baddeleyite (ZrO2), La_{Zr} center, charge +1, spin 1, about C1 symmetry, nucleus: O with 3 Zr at 2.09 to 2.28 Å and 1 O at 2.29 Å, 2.29 Å from the atom with the most spin | HSE06 hybrid DFT (remark: a lower, rearranged state exists) | ¹⁷O HFC principal value A_ii (lowest in magnitude) 6.70 MHz | ¹⁷O A-tensor eigenvalue of intermediate magnitude 7.28 MHz | ¹⁷O HFC principal value A_ii (greatest in magnitude) -98.6 MHz | core-polarization contribution to the ¹⁷O isotropic hyperfine coupling constant 30.3 MHz
rock-salt NbC in No. 225, structure optimized with r2SCAN | LAK | resistivity–mean free path product, constant-λ approximation 7.16 ×10⁻¹⁶ Ω m²